First-principles data

Task: estimate the r2SCAN+rVV10 result for Hf2Ni (I4/mcm).
Answer: density 13.14 g/cm³, energy above competing phases 9 meV/atom, cohesive energy 6.42 eV/atom and states at Fermi level 0.66 per eV per atom